## LaNiO2(O2) (P-1)
Boltzmann equation in r²SCAN+U results
remark: without scattering by spins
κ<sub>lat</sub> anisotropy (most conductive over least conductive direction) at T = 300 K calculated with r2SCAN+U: 2
lattice thermal conductivity along the least conductive direction at 300 K (r2SCAN+U): 5.07 W/(m K)
r2SCAN+U BTE lattice thermal conductivity κ<sub>lat</sub> at 300 K, averaged over x, y and z: 7.17 W/(m K)

## La<sub>3</sub>O<sub>6</sub>V (Cmc2<sub>1</sub>)
Boltzmann equation in r²SCAN+U results
remark: without scattering by spins
κ<sub>lat</sub> anisotropy (most conductive over least conductive direction) at T = 300 K calculated with r2SCAN+U: 1.6
lattice thermal conductivity along the least conductive direction at 300 K (r2SCAN+U): 2.13 W/(m K)
r2SCAN+U BTE lattice thermal conductivity κ<sub>lat</sub> at 300 K, averaged over x, y and z: 2.68 W/(m K)

## O<sub>4</sub>Ti<sub>2</sub>V (Fdd2)
Boltzmann equation in r²SCAN+U results
remark: without scattering by spins
κ<sub>lat</sub> anisotropy (most conductive over least conductive direction) at T = 300 K calculated with r2SCAN+U: 1.5
lattice thermal conductivity along the least conductive direction at 300 K (r2SCAN+U): 8.41 W/(m K)
r2SCAN+U BTE lattice thermal conductivity κ<sub>lat</sub> at 300 K, averaged over x, y and z: 10.31 W/(m K)